With r²SCAN+D3(BJ), we obtain for NbSn2PtS8 (P2/m) a mean layer spacing of 5.752 Å.

Calculations on AgP2VS6 (#13) with rVV10 (remark: not the ground state) yield a mean layer spacing of 6.460 Å.

Calculations on In2Ga2Se5Te (#8) with r²SCAN+D3(BJ) yield a mean layer spacing of 9.811 Å.

Calculations on PdCo2Ta4Se12 (palladium cobalt tantalum selenide) (#12) with r²SCAN+D3(BJ) yield a mean layer spacing of 6.535 Å.

Calculations on VSn2S4Se2 (C2/m) with r²SCAN+D3(BJ) yield a mean layer spacing of 5.952 Å.

Calculations on In2HfSe3 (indium hafnium selenide) (#11) with rVV10 yield a mean layer spacing of 10.61 Å.

Calculations on TlCl2Br (#8) with HSE06+D3 yield a mean layer spacing of 6.327 Å.

With rVV10, we obtain for VSn2S5Se (Cm) a mean layer spacing of 5.830 Å.

With r²SCAN+D3(BJ), we obtain for WMo2Se4Te2 (#8) a mean layer spacing of 6.724 Å.

With r²SCAN+D3(BJ), we obtain for Pt4S5Te3 (Pm) a mean layer spacing of 10.39 Å.

Calculations on ScSb5Se3Te6 (Cm) with HSE06+D3 yield a mean layer spacing of 10.13 Å.

With r²SCAN+rVV10, we obtain for SnPtSe4 (tin platinum selenide) (#12) a mean layer spacing of 5.926 Å.

Calculations on In2Sb4Se4Te5 (#8) with r²SCAN+D3(BJ) yield a mean layer spacing of 9.949 Å.

Calculations on MgCdI4 (P2/m) with HSE06+D3 yield a mean layer spacing of 7.101 Å.

Calculations on Zr2Sn3S3Se7 (Cm) with r²SCAN+D3(BJ) yield a mean layer spacing of 6.165 Å.

With r²SCAN+D3(BJ), we obtain for HfZrTi2Se8 (C2/m) a mean layer spacing of 6.101 Å.